Crystal & Space group & Case & Functional & Remark & Result & experiment \\
\hline
TbO(NO$_3$) & #113 & - & r²SCAN+rVV10 & 4f moments left out & net magnetic moment 0.0 μB/atom & - \\
BiRhTe & P213 & (201) surface & r2SCAN & - & surface energy 0.9 J/m2 & - \\
antifluorite Mg$_2$C & - & - & r2SCAN & - & density 2.54 g/cm³; cohesive energy 3.53 eV/atom & density = 2.503 g/cm³ (cubic) \\
IrGe & #62 & - & PBEsol & - & net magnetic moment 0.0 μB/atom & - \\
Bi$_3$AsTe$_2$(131) & #15 & - & r²SCAN+rVV10 & - & surface energy 0.3 J/m2 & - \\
Sr$_2$BiV$_3$O$_{11}$ & #2 & - & r2SCAN & - & scattering efficiency of the strongest Raman line above 50 cm⁻¹ 144.1 10⁻⁹ per cm and steradian; scattering efficiency of all the Raman lines above 50 cm⁻¹, longitudinal ones aside 1633.2 10⁻⁹ per cm and steradian; share of the strongest Raman line in the spectrum's area 9 %; highest vibration at Γ, without the longitudinal shift 961 cm⁻¹ & - \\
TiIr2 & I41/amd & - & r2SCAN & - & formation energy -0.9 eV/atom & - \\
Ag$_2$HgSiTe$_2$Se$_2$ & #5 & Sb-for-Te substitution (SbTe) & the study of a defect (r²SCAN+rVV10, along one configuration coordinate) & - & defect's Huang-Rhys factor 8.1; room-temperature width of the acceptor's emission band 0.22 eV & - \\
Ga$_2$Ti$_5$N$_3$ & #166 & Cr at infinite dilution & r2SCAN & - & heat of solution of Cr 0.36 eV; heat of solution of Cr at saturation 0.49 eV; change of volume by one atom of Cr -2.6 Å³ & - \\
Cs$_2$PbBr$_6$(110) & #225 & - & r²SCAN+rVV10 & - & surface energy 0.2 J/m2 & - \\
Pb$_3$(BO$_3$)$_2$ & #12 & - & r²SCAN+rVV10 & - & shear modulus 17 GPa; Young's modulus 44 GPa & - \\
In2O(PO4) & P-1 & - & r2SCAN & - & shear modulus 52 GPa; Young's modulus 133 GPa & - \\